compound  space group  system  theory  remark  result
CuNaH2S2  Pccm, No. 49  (010) biaxial strain, ε∥ = +1%, ε⊥ = 0  DFT-PBE  doubtful  hole effective mass mh* harmonically averaged over directions 1.607 m_0
CaSO4 (calcium sulfate)  F-43m, No. 216  uniaxial strain ∥ [111]: -2%  PBEsol+D3(BJ)  doubtful  hole effective mass mh* harmonically averaged over directions 3.464 m_0
BiFeCl  Pmn2_1, No. 31  -  SevenNet-l3i5 (machine-learned potential)  -  formation enthalpy -0.08 eV atom⁻¹
TiZr3O6Se2  Pm, No. 6  under 12 GPa pressure  DFT-r2SCAN  -  longest center-to-vertex distance in the Ti coordination polyhedron 2.076 Å; ΔV/V0 -9.926 %
Co7NiSi8  R3  -0.75% biaxial strain in the (0001) plane  PET-OMat-S (machine-learned potential)  -  elastic strain energy 1.724 meV/atom; average in-plane stress (σxx + σyy)/2 (tensile > 0) -3.297 GPa
NbTiLaKO6  F-43m, No. 216  -  DFT-PBEsol  -  DOS near EF (about ±0.2 eV) 0.207 states/eV per atom
Lu3FeB7  Cmcm  -  DFT-PBE  -  formation enthalpy -0.69 eV atom⁻¹
Zn3Cd3S5Se  P3m1, No. 156  -  Stillinger-Weber (force field)  -  C44 32.15 GPa; νH 0.291; aggregate compressional wave velocity VP 5.141 km/s; polycrystalline transverse sound velocity 2.792 km/s; ΘD (elastic) 328.0 K
SiGe  Ama2, No. 40  uniaxial strain ∥ [010]: +2%  GW (G0W0@PBE)  doubtful: the step to a band edge, which was taken from another method's bands, may not hold here  calculated Eg^dir 0.961 eV
Hf2Sn2S7Te  Cm  -  rev-vdW-DF2  -  volume 24.7 Å3/atom
Mo4SeTe7  Pm, No. 6  biaxially strained by -2.4% in the (001) plane  WC  -  calculated electronic band gap 0.64 eV
Cd2Zn2Se3Te  Pmm2, No. 25  -  DFT-PBE  -  B0 47 GPa
NbVC2  Fd-3m, No. 227  -  DFT (LDA)  -  calculated electronic band gap 0.00 eV
Ir3WO8  R-3, No. 148  (0001) biaxial strain, ε∥ = +2.4%, ε⊥ = 0  DFT-PBEsol  -  ⟨dNN⟩ 2.019 Å; shortest bond length from W to its first coordination sphere 2.002 Å; longest center-to-vertex distance in the W coordination polyhedron 2.002 Å
Mn3Sb  Pm-3m, No. 221  -  DFT-PBEsol  -  formation enthalpy 0.07 eV atom⁻¹
Ni3Co4W  P-4m2, No. 115  -  DFT-PBEsol  -  DOS near EF (about ±0.2 eV) 0.910 states/eV per atom; spin polarisation near the Fermi level -69.82 %; maximum local spin moment 1.830 μ_B
PbGe3  R3m, No. 160  -  LAK  -  DOS near EF (about ±0.2 eV) 0.128 states/eV per atom
HfSSe  P3m1, No. 156  -  GW (G0W0@LDA)  -  calculated Eg^dir 2.256 eV
Zn4Ca3As4  Immm, No. 71  under 5 GPa pressure  MACE-MPA-0 (machine-learned potential)  -  volume 19.7 Å3/atom
zinc-blende germanium carbide  F-43m, No. 216  -  r²SCAN+rVV10  without LO-TO splitting  highest optical phonon frequency at Γ 676 cm⁻¹
SnPbCl4  C2/m, No. 12  -  rev-vdW-DF2  -  formation enthalpy -1.21 eV atom⁻¹
Ga2TlLa3Pd3  P-6, No. 174  -  DFT-PBE  -  DOS near EF (about ±0.2 eV) 0.736 states/eV per atom
ZrSnS2Se2  -  isolated sheet  DFT-r2SCAN  -  IP 6.25 eV
AlGa2ScO6  R3, No. 146  -  DFT-PBE  -  formation enthalpy -2.49 eV atom⁻¹